Calculated properties

amorphous SiO2 surface with an OH density of 4.1 nm⁻², trimethylaluminium adsorbed on a full inhibitor layer of (dimethylamino)trimethylsilane (bound by SiMe3(NMe2) + H* → SiC3H9* + C2H7N; 2.8 per nm²), less one molecule per cell,, 1.45 nm² cell by transition-state theory on r²SCAN+rVV10 (remark: not checked against measurements; one patch of a glass that a learned potential made; the slab has a lower form; with estimated vibrations) -> Arrhenius activation energy Ea,des for desorption of the intact molecule, T = 250 °C 0.91 eV, log10 of the prefactor of molecular desorption in s⁻¹ at 250 °C 19.2, log10(k_des/s⁻¹) for molecular desorption at 150 °C 8.3, log10(k_des/s⁻¹) for molecular desorption at 250 °C 10.4, log10(k_des/s⁻¹) for molecular desorption at 350 °C 11.8